Computed values

We ran DFT-LDA on Pd5AuIn6 (P2/m) and found that its near-Fermi-level density of states (DOS, window half-width ≈ 0.4 eV) is 0.344 states/eV per atom.